DFT results

crystal	symmetry	case	functional	result
In3GaN4	P-43m	+1.2% biaxial strain in the (110) plane	GGA-PBEsol	energy difference ΔE with respect to the unstrained lattice 3.301 meV/atom; mean in-plane stress σ∥ (positive = tensile) 3.211 GPa
orthorhombic Zn₂MgO₃	Imm2	sheared by +1.8% between the [001] and [100] axes	GGA-PBEsol	energy difference ΔE with respect to the unstrained lattice 0.765 meV/atom; τ_shear 1.177 GPa
Hf2ZrS6	C2/m	+3% biaxial strain in the (001) plane	PET-OMat-S+D3(BJ) (machine-learned potential)	energy difference ΔE with respect to the unstrained lattice 18.84 meV/atom; mean in-plane stress σ∥ (positive = tensile) 4.487 GPa
rhombohedral Fe₃RuSi₄	R3	(0001) in-plane biaxial strain of -1%	PET-OMat-S (machine-learned potential)	energy difference ΔE with respect to the unstrained lattice 3.111 meV/atom; mean in-plane stress σ∥ (positive = tensile) -4.343 GPa